{"compound": "SnGeSi10", "space_group": "Cm", "method": "PBEsol", "computed gap between filled and empty levels [eV]": 0.074}